A Be vacancy paired with H in an interstitial position (V_Be–H_i) in wurtzite beryllium monoxide (charge -1, atom: O with 3 Be at 1.56 to 1.57 Å, 1.8 Å from the defect) was studied in HSE06 ΔSCF on r²SCAN geometries (remark: such values missed their lab check), where its core-level O 1s binding-energy shift (relative to the perfect crystal) equals -2.01 eV.
An O atom (bonded to 1 Al at 1.75 Å and 1 Ga at 1.86 Å with an angle of 111°; 0.1 Å into the amorphous Al2O3 from the interface) in a stack of Al2O3 on the cation-terminated In0.5Ga0.5As(001) surface was studied in PBEsol ΔSCF on HSE06 geometries (remark: atoms' shifts narrowly missed their lab check; one small model of the interface; the alloy is an ordered stand-in), where its core-level O 1s binding-energy shift (relative to the mean line inside the amorphous Al2O3) equals -1.56 eV, its initial-state part of the O 1s shift (relative to the mean line inside the amorphous Al2O3) equals -0.28 eV and its final-state (screening) part of the O 1s shift (relative to the mean line inside the amorphous Al2O3) equals -1.28 eV.
Within r²SCAN ΔSCF on HSE06 geometries, an O atom (bonded to 1 Si at 1.68 Å and 2 Hf at 2.20 to 2.23 Å; 4.1 Å from the defect's centre; at the interface) at an O vacancy with added 2 H (charge +4; 0.9 Å into the amorphous SiO2 from the interface) in a stack of monoclinic HfO2(001) on amorphous SiO2 (remark: atoms' shifts narrowly missed their lab check; one small model of the interface; includes a wider rearrangement of the stack; atoms move off their sites; the passivant doesn't stay bonded at the defect; the defect has rebonded away from its first site) is found to have a core-level O 1s binding-energy shift (relative to the mean line inside the monoclinic HfO2 without the defect) of 2.47 eV.
An O atom (bonded to 4 Al at 1.80 to 2.04 Å; 4.4 Å from the defect's centre; 4.1 Å into the amorphous Al2O3 from the interface) at an O vacancy (charge +2; 3.1 Å into the amorphous Al2O3 from the interface) in a stack of amorphous Al2O3 with an amorphous ZrO2 overlayer was studied in HSE06 ΔSCF (remark: atoms' shifts narrowly missed their lab check; one small model of the interface; includes a wider rearrangement of the stack; atoms move off their sites; the defect has rebonded away from its first site; not converged with the cell's size), where its core-level O 1s binding-energy shift (relative to the same atom without the defect) equals 1.09 eV.
An O atom (bonded to Ru, and to Ga of the surface) of intact adsorbed RuO4 on clean a-InGaZnO4 slab (coverage 0.86 per nm²) was studied in r²SCAN ΔSCF on r²SCAN+rVV10 geometries (remark: not checked against measurements; one small patch, and a learned potential made the glass; less sure, as electrons probably drifted into a level that the hole pulls down), where its core-level O 1s binding-energy shift (relative to O bonded to Ru in gaseous RuO4) equals -2.95 eV and its final-state (screening) part of the O 1s shift (relative to O bonded to Ru in gaseous RuO4) equals -2.73 eV.
Within RPBE ΔSCF on r²SCAN+rVV10 geometries, an O atom (bonded to S, and to Si of the surface; one of 2 alike) of intact adsorbed SO2 on bare CoSi2(111), ending in a Si-Co-Si trilayer (coverage 0.91 per nm²) (remark: not checked against measurements) is found to have a core-level O 1s binding-energy shift (relative to O bonded to S in gaseous SO2, after adding the adsorbate-free surface's work function) of -3.50 eV.
An O atom (neighbours Ga at 1.82 Å (which has 4 O), Ga at 1.92 Å (5 O), Ga at 1.98 Å (4 O); 2.71 Å from the defect) at an O vacancy holding one H (charge +1; as H on metal; the missing O was bonded to 3 Ga; nearest metals Ga at 1.8 Å, Ga at 2.0 Å, Ga at 2.9 Å, Ga at 3.0 Å and Ga at 3.4 Å) in amorphous Ga2O3 was studied in r²SCAN ΔSCF (remark: not checked against measurements; a learned potential made the glass; without the cell's charged background, about 0.2 eV higher per unit of positive charge), where its core-level O 1s binding-energy shift (relative to its element's mean in the defect-free film) equals 0.11 eV.
An O atom (bonded to 2 Al at 1.73 to 1.77 Å and 1 In at 2.35 Å; 1.3 Å into the amorphous Al2O3 from the interface) in a stack of Al2O3 on In-terminated InAs(001) was studied in PBEsol ΔSCF on HSE06 geometries (remark: atoms' shifts narrowly missed their lab check; one small model of the interface), where its core-level O 1s binding-energy shift (relative to the mean line inside the amorphous Al2O3) equals -0.32 eV, its initial-state part of the O 1s shift (relative to the mean line inside the amorphous Al2O3) equals 0.30 eV and its final-state (screening) part of the O 1s shift (relative to the mean line inside the amorphous Al2O3) equals -0.62 eV.
Within r²SCAN ΔSCF, an O atom (neighbours Ga at 1.82 Å (which has 4 O), Ga at 1.91 Å (6 O), Zn at 2.00 Å (5 O)) in amorphous In-Ga-Zn-O (In:Ga:Zn = 1:3:2) (defect-free, quenched sample 1) (remark: not checked against measurements; a learned potential made the glass) is found to have a core-level O 1s binding-energy shift (relative to its element's mean in the defect-free film) of -0.18 eV.
An O atom (in O2; bonded to O, and to 2 Ir of the surface) of reacted O3 (split into O2 (on Ir) and O (on Ir)) on clean (111) surface of iridium (coverage 0.98 per nm²) was studied in r²SCAN ΔSCF on r²SCAN+rVV10 geometries (remark: not checked against measurements; other products may be lower), where its core-level O 1s binding-energy shift (relative to O bonded to 2 O in gaseous O3, after adding the adsorbate-free surface's work function) equals -10.49 eV, its initial-state part of the O 1s shift (relative to O bonded to 2 O in gaseous O3, after adding the adsorbate-free surface's work function) equals -4.73 eV and its final-state (screening) part of the O 1s shift (relative to O bonded to 2 O in gaseous O3, after adding the adsorbate-free surface's work function) equals -5.76 eV.
An O atom (bonded to 2 Si at 1.62 to 1.64 Å with an angle of 142°; 3.5 Å from the defect's centre; 1.4 Å into the amorphous SiO2 from the interface) at a Si dangling bond (backed by three Si, a model of the Pb1 centre) (charge +1; 1.4 Å into the Si from the interface) in a stack of Si(001)–SiO2 interface model 2 was studied in r²SCAN ΔSCF on HSE06 geometries (remark: atoms' shifts narrowly missed their lab check; one small model of the interface), where its core-level O 1s binding-energy shift (relative to the mean line inside the amorphous SiO2 without the defect) equals 0.08 eV.
An O atom (neighbours Ga at 1.82 Å (which has 4 O), In at 2.05 Å (5 O), In at 2.22 Å (7 O); 2.52 Å from the defect) at an O vacancy holding two H (charge 0; as two H on metals; the missing O was bonded to 1 In and 2 Ga; nearest metals Ga at 1.8 Å, In at 2.2 Å, Ga at 2.5 Å, Ga at 2.9 Å and Ga at 3.5 Å) in In-Ga-O in the amorphous phase (In:Ga at. ratio 3:1) was studied in LAK ΔSCF on r²SCAN geometries (remark: not checked against measurements; a learned potential made the glass), where its core-level O 1s binding-energy shift (relative to its element's mean in the defect-free film) equals -0.22 eV.
Within HSE06 ΔSCF, an O atom (bonded to 2 Ga at 1.78 to 1.93 Å and 1 Al at 1.92 Å; 2.7 Å from the defect's centre; 0.7 Å into the amorphous InGaZnO4 from the interface) at an O vacancy with added F (charge +1; 2.3 Å into the amorphous InGaZnO4 from the interface) in a stack of amorphous InGaZnO4 with an amorphous Al2O3 overlayer (remark: atoms' shifts narrowly missed their lab check; one small model of the interface) is found to have a core-level O 1s binding-energy shift (relative to the same atom without the defect) of 0.97 eV.
Within r²SCAN ΔSCF, an O atom (bonded to 3 Hf at 2.06 to 2.22 Å; 3.0 Å from the defect's centre; 3.2 Å into the monoclinic HfO2(001) from the electrode's outer plane) at interstitial O (2.1 Å into the monoclinic HfO2(001) from the electrode's outer plane) in a stack of monoclinic HfO2(001) between Ti3AlC(001) electrodes (remark: atoms' shifts narrowly missed their lab check; one small model of the interface; includes a wider rearrangement of the stack; the stack's own moments are left out; the shift's zero is unsure by a few tenths of an eV) is found to have a core-level O 1s binding-energy shift (relative to the mean line 3 to 5.5 Å from the metal in the monoclinic HfO2(001) without the defect) of -0.44 eV.
Within r²SCAN ΔSCF, an O atom (of a hydroxyl; neighbours In at 2.14 Å (which has 5 O), In at 2.35 Å (6 O), In at 2.41 Å (6 O); H at 0.976 Å; 0.98 Å from the defect) at interstitial H (charge -1; as a hydroxyl; nearest metals In at 2.4 Å, In at 2.6 Å, Zn at 2.6 Å, In at 2.6 Å and In at 3.3 Å) in amorphous In-Ga-Zn-O (In:Ga:Zn = 2:1:1) (remark: a learned potential made the glass; it may ionize in a larger cell; metals trap two of the electrons, and in HSE06 such forms are almost never as stable as charge +1; without the cell's charged background, about 0.2 eV higher per unit of positive charge) is found to have a core-level O 1s binding-energy shift (relative to its element's mean in the defect-free film) of 0.80 eV.
Within r²SCAN ΔSCF, an O atom (neighbours Ga at 1.97 Å (which has 5 O), In at 2.17 Å (5 O), In at 2.32 Å (5 O), In at 2.33 Å (5 O)) in amorphous In-Ga-Zn oxide (In:Ga:Zn = 2:2:1) (defect-free, quenched sample 6) (remark: not checked against measurements; a learned potential made the glass) is found to have a core-level O 1s binding-energy shift (relative to its element's mean in the defect-free film) of -0.03 eV.
An O atom (neighbours Ga at 1.97 Å (which has 3 O), Ga at 1.98 Å (6 O), In at 2.08 Å (5 O), Ga at 2.28 Å (5 O); 2.54 Å from the defect) at an O vacancy holding two H (charge 0; as two H on metals; the missing O was bonded to 1 In and 2 Ga; nearest metals Ga at 1.9 Å, Ga at 2.0 Å, In at 2.2 Å, In at 3.5 Å and Ga at 3.7 Å) in In-Ga-O in the amorphous phase (In:Ga at. ratio 1:1) was studied in r²SCAN ΔSCF (remark: not checked against measurements; a learned potential made the glass), where its core-level O 1s binding-energy shift (relative to its element's mean in the defect-free film) equals 0.39 eV.
An O atom (neighbours Zn at 1.92 Å (which has 4 O), Zn at 1.98 Å (4 O), Zn at 2.01 Å (4 O), In at 2.25 Å (5 O)) in In-Zn-O in the amorphous phase (In:Zn at. ratio 1:5) (defect-free, quenched sample 1) was studied in r²SCAN ΔSCF (remark: not checked against measurements; a learned potential made the glass), where its core-level O 1s binding-energy shift (relative to its element's mean in the defect-free film) equals 0.01 eV.
C on Si's site next to interstitial Cu in α-quartz SiO2 (P3221) (charge +1, atom: O with 1 C at 1.45 Å, 1 Si at 1.68 Å and 1 Cu at 2.06 Å, 1.4 Å from the defect) was studied in HSE06 ΔSCF on r²SCAN geometries (remark: such values missed their lab check), where its core-level O 1s binding-energy shift (relative to the perfect crystal) equals 1.65 eV.
An O atom (neighbours Zn at 2.01 Å (which has 4 O), In at 2.11 Å (5 O), In at 2.17 Å (7 O), In at 2.30 Å (6 O); 2.51 Å from the defect) at an O vacancy (charge +2; the missing O was bonded to 2 In and 1 Zn; nearest metals Zn at 2.0 Å, In at 2.4 Å, In at 2.5 Å, In at 3.4 Å and In at 3.5 Å) in amorphous In-Ga-Zn-O (In:Ga:Zn = 5:1:3) was studied in r²SCAN ΔSCF (remark: not checked against measurements; a learned potential made the glass; without the cell's charged background, about 0.2 eV higher per unit of positive charge), where its core-level O 1s binding-energy shift (relative to its element's mean in the defect-free film) equals 0.32 eV.
Zr incorporated on the Y sublattice (ZrY) in cubic yttrium sesquioxide (charge +1, on the Y site with 6 O at 2.25 to 2.33 Å, atom: O with 1 Zr at 2.11 Å and 3 Y at 2.32 to 2.39 Å, 2.1 Å from the defect) was studied in r²SCAN ΔSCF (remark: such values missed their lab check), where its core-level O 1s binding-energy shift (relative to the perfect crystal) equals 0.60 eV, its initial-state part of the O 1s shift (relative to the perfect crystal) equals 0.68 eV and its final-state (screening) part of the O 1s shift (relative to the perfect crystal) equals -0.08 eV.
Within HSE06 ΔSCF on r²SCAN geometries, an O atom (of a hydroxyl; neighbours Zn at 2.03 Å (which has 4 O), Zn at 2.17 Å (3 O), In at 2.22 Å (6 O); H at 0.971 Å; 0.97 Å from the defect) at interstitial H (charge -1; as a hydroxyl; nearest metals Zn at 2.3 Å, Zn at 2.4 Å, In at 2.5 Å, Zn at 2.8 Å and Zn at 3.1 Å) in amorphous In-Ga-Zn-O (In:Ga:Zn = 1:1:2) (remark: a learned potential made the glass; metals trap two of the electrons, and in HSE06 such forms are almost never as stable as charge +1; without the cell's charged background, about 0.2 eV higher per unit of positive charge) is found to have a core-level O 1s binding-energy shift (relative to its element's mean in the defect-free film) of 1.05 eV.
An O atom (in C8H11O2Si; bonded to C and Si; one of 2 alike) of the adsorbed product of the step N-H* + SiPh(OMe)3 → N-SiPh(OMe)2* + MeOH on β-Si3N4(0001) slab terminated by 6.0 NH2 and 6.0 NH per square nanometer of surface (coverage 0.67 per nm²) was studied in PBEsol ΔSCF on r²SCAN+rVV10 geometries (remark: not checked against measurements; the product may have lower forms), where its core-level O 1s binding-energy shift (relative to O bonded to C and Si in gaseous SiPh(OMe)3) equals -1.41 eV.
Within HSE06 ΔSCF on r²SCAN geometries, an O atom (neighbours Ga at 1.86 Å (which has 4 O), Ga at 1.87 Å (4 O), Zn at 1.97 Å (4 O); 2.23 Å from the defect) at an O vacancy (charge +2; the missing O was bonded to 2 Ga and 1 Zn; nearest metals Ga at 2.0 Å, Zn at 2.4 Å, Ga at 2.9 Å, Ga at 3.0 Å and Ga at 3.1 Å) in Ga-Zn-O in the amorphous phase (Ga:Zn at. ratio 5:1) (remark: not checked against measurements; a learned potential made the glass; includes a lasting rearrangement of the glass; without the cell's charged background, about 0.2 eV higher per unit of positive charge) is found to have a core-level O 1s binding-energy shift (relative to its element's mean in the defect-free film) of 0.50 eV.